{"formula": "alpha-cristobalite SiO₂ (101) surface, single silanol coverage 4.9 /nm²", "case": "reaction O-H* + SiH2I2 → O-SiH2I* + HI (first ligand exchange), in-plane supercell area 1.63 nm²", "xc": "r2SCAN+rVV10", "d_Si-O (new bond, final state) [Å]": 1.61}